Computed values

[rev-vdW-DF2 + harmonic transition-state theory] outward diffusion of B at the Ni/Si-terminated NiSi(010) surface, axes b < a < c, 1.7 B atoms/nm², from its most stable site up to 2.15 Å deep to that on the surface (remark: not checked against measurements; a host atom moved far off its site; metastable, as a structure with a displaced host atom lies over 1 eV lower): base-10 logarithm of the rate constant in s⁻¹ at 200 °C = 9.0, base-10 logarithm of the rate constant in s⁻¹ at 300 °C = 9.7, base-10 logarithm of the rate constant in s⁻¹ at 400 °C = 10.2
[transition-state theory on r²SCAN+rVV10] vitreous Al2SiO5, reaction Si-O + H2 → Si-H + H-O of one molecule with one Si-O bond, one representative site, d(Si–O) = 1.61 Å, ∠Si–O–Si = 144°, attacked Si bound to 4 O, leaving O to 2 Si (remark: not checked against measurements; a learned potential made the glass; other bonds change too; may be several orders of magnitude too high; the search is unsure in glasses with a metal; no tunnelling or back reaction): lg k at 25 °C (rate constant k in s⁻¹, reactant molecule already beside the bond) = -35.7, log10(r/s⁻¹) for the per-bond rate r at 25 °C and an equilibrium gas pressure of 1 bar = -39.5
[RPBE + harmonic transition-state theory on rescaled rev-vdW-DF2 geometries and vibrations] inward N diffusion at Ru(10-11), 1.5 N nm⁻², initial state: lowest-energy site ≤ 2.15 Å deep, final state: lowest-energy site 2.15–4.3 Å deep (remark: the same calculation in rev-vdW-DF2 missed its lab check): base-10 logarithm of the rate constant in s⁻¹ at 200 °C = -5.7, base-10 logarithm of the rate constant in s⁻¹ at 300 °C = -2.4, base-10 logarithm of the rate constant in s⁻¹ at 400 °C = -0.1
[rev-vdW-DF2 + harmonic transition-state theory] outward diffusion of F at the Si-terminated tetragonal MoSi2(112) surface, the most weakly bound atom of an adsorbed layer of 9.7 F atoms/nm² (8 per cell), with the others left on the surface, from its most stable site 2.15 to 4.3 Å deep to that up to 2.15 Å deep (remark: not checked against measurements; a whole plane shifted sideways, so it may depend on the slab's size; a lower route may have been missed): base-10 logarithm of the rate constant in s⁻¹ at 200 °C = 7.5, base-10 logarithm of the rate constant in s⁻¹ at 300 °C = 8.5, base-10 logarithm of the rate constant in s⁻¹ at 400 °C = 9.1
[rev-vdW-DF2 + harmonic transition-state theory] inward B diffusion at W(110), 1.8 B nm⁻², initial state: lowest-energy site ≤ 2.15 Å deep, final state: lowest-energy site 2.15–4.3 Å deep (remark: not checked against measurements): base-10 logarithm of the rate constant in s⁻¹ at 200 °C = -14.5, base-10 logarithm of the rate constant in s⁻¹ at 300 °C = -9.7, base-10 logarithm of the rate constant in s⁻¹ at 400 °C = -6.3
[RPBE + harmonic transition-state theory on rescaled rev-vdW-DF2 geometries and vibrations] inward H diffusion at Pt(111), H adlayer of 10.6 atoms nm⁻² (5 per cell), least tightly bound atom moving from its most stable site up to 2.15 Å deep into the most stable site between 2.15 and 4.3 Å deep, others staying on the surface, no tunneling (remark: not checked against measurements): base-10 logarithm of the rate constant in s⁻¹ at 200 °C = 10.3, base-10 logarithm of the rate constant in s⁻¹ at 300 °C = 10.7, base-10 logarithm of the rate constant in s⁻¹ at 400 °C = 11.1
[BEEF-vdW + harmonic transition-state theory on rescaled rev-vdW-DF2 geometries and vibrations] B migration (inward) at NiSi2(111) (Si termination), from the most stable adsorbed state of B to its most stable absorbed state at depth ≤ 2.58 Å, at 2.0 atoms/nm² (remark: not checked against measurements; a lower route may have been missed; rough, as the saddle is mainly a motion of other atoms; the saddle leads to a state with a displaced host atom): base-10 logarithm of the rate constant in s⁻¹ at 200 °C = 5.2, base-10 logarithm of the rate constant in s⁻¹ at 300 °C = 6.6, base-10 logarithm of the rate constant in s⁻¹ at 400 °C = 7.5
[BEEF-vdW + harmonic transition-state theory on rescaled rev-vdW-DF2 geometries and vibrations] inward diffusion of F at the Ni-terminated δ-Ni2Si(100) surface, b < a < c, F coverage 1.9 nm⁻², from the lowest-energy adsorption site to the lowest-energy site at depth ≤ 2.15 Å (remark: not checked against measurements; rough, as the saddle is mainly a motion of other atoms; the saddle leads to a state with a displaced host atom): base-10 logarithm of the rate constant in s⁻¹ at 200 °C = -27.4, base-10 logarithm of the rate constant in s⁻¹ at 300 °C = -20.5, base-10 logarithm of the rate constant in s⁻¹ at 400 °C = -15.6
[r²SCAN+rVV10 + harmonic transition-state theory on rescaled rev-vdW-DF2 geometries and vibrations] outward diffusion of P at the Si-terminated C54-TiSi2(111) surface, axes a < b < c, 1.5 P atoms/nm², from its most stable site up to 2.15 Å deep to that on the surface (remark: not checked against measurements; the clean surface is partly reconstructed; a host atom moved far off its site; metastable, as a structure with a displaced host atom lies over 1 eV lower; the saddle leads to a state with a displaced host atom): base-10 logarithm of the rate constant in s⁻¹ at 200 °C = 5.3, base-10 logarithm of the rate constant in s⁻¹ at 300 °C = 6.6, base-10 logarithm of the rate constant in s⁻¹ at 400 °C = 7.5
[RPBE + harmonic transition-state theory on rescaled rev-vdW-DF2 geometries and vibrations] inward H diffusion at Mo(100), H adlayer of 15.1 atoms nm⁻² (12 per cell), least tightly bound atom moving from its most stable site on the surface into the most stable site in the top 2.15 Å, others staying on the surface, no tunneling (remark: not checked against measurements): base-10 logarithm of the rate constant in s⁻¹ at 200 °C = 1.0, base-10 logarithm of the rate constant in s⁻¹ at 300 °C = 3.1, base-10 logarithm of the rate constant in s⁻¹ at 400 °C = 4.6
[r²SCAN+rVV10 + harmonic transition-state theory on rescaled rev-vdW-DF2 geometries and vibrations] migration of atomic nitrogen out toward the stepped (211) face of rhodium, 1.4 N/nm², most stable site at 2.15–4.3 Å depth → most stable site at depth ≤ 2.15 Å (remark: the same calculation in rev-vdW-DF2 missed its lab check; the slab may have a lower magnetic state): base-10 logarithm of the rate constant in s⁻¹ at 200 °C = 0.1, base-10 logarithm of the rate constant in s⁻¹ at 300 °C = 2.3, base-10 logarithm of the rate constant in s⁻¹ at 400 °C = 3.9
[transition-state theory on r²SCAN+rVV10] vitreous Nb2O5, reaction Nb-O + NH3 → Nb-NH2 + H-O of one molecule with one Nb-O bond, one representative site, d(Nb–O) = 2 Å, ∠Nb–O–Nb = 148°, attacked Nb bound to 6 O, leaving O to 2 Nb (remark: not checked against measurements; a learned potential made the glass; other bonds change too; the search is unsure in glasses with a metal; includes the molecule's move from another atom, where it may react more easily; the attacked bond doesn't fully break; no tunnelling or back reaction): lg k at 400 °C (rate constant k in s⁻¹, reactant molecule already beside the bond) = -4.4, lg k at 900 °C (rate constant k in s⁻¹, reactant molecule already beside the bond) = 2.8